First-principles data

compound, space group, system, method, remark, result, experimental value
intermetallic Ta₄Ni, I4/m, -, PET-OMat-S (machine-learned potential), -, C44 47.51 GPa; ν (Hill average) 0.398; polycrystalline longitudinal sound velocity 4.045 km/s; transverse elastic wave velocity in the polycrystal 1.665 km/s; Debye temperature (elastic) 218.6 K, -
ditantalum silicide (Ta₂Si), I4/mcm, uniaxial strain ε = +2.4% along [110], DFT-HSE06, -, density of states N(E) averaged over approximately EF ± 0.2 eV 0.389 states/eV per atom, -
Na₂ZnSiTe₄, I4̄, -, TASK, -, electron effective mass 1.28 m_e, -
Co3Cu2AgIn2, R3m, -, PBEsol+DMFT, -, long-time d-shell moment in the paramagnet (maximum over sites) 0.846 μ_B; largest instantaneous d-shell magnetic moment 1.579 μ_B; mass enhancement m*/m 2.618, -
intermetallic HfZrAg, I4mm, -, N12, without LO-TO splitting, highest Γ-point phonon frequency 183 cm^-1, -
Mg₂SeTe, Cm, "chemically ordered, Cm", DFT-HSE06, -, V/N 30 Å^3/atom, -
In₃GaAs₂Sb₂, Pmm2, -, PET-OMat-S (machine-learned potential), -, V/N 31 Å^3/atom, -
intermetallic TaSn₂, P6₂22, -, DFT-HSE06, -, formation energy 0.1 eV/atom, -
AsS₂, C2/m, -, r²SCAN+D3(BJ), -, calculated energy gap 1.0 eV, -
lanthanum fluoride (LaF₃), P6₃/mmc, -, LC-ωPBE, -, calculated energy gap 15.3 eV, LaF3 (P-3c1): band gap = 9.7 eV
CmPd3, Pm-3m, -, rVV10, -, density of states N(E) averaged over approximately EF ± 0.4 eV 0.554 states/eV per atom; highest spin moment of any atom 6.693 μ_B, -
Li₃SbSSe₃, R3m, -, DFT-HSE06, -, calculated energy gap 3.1 eV, -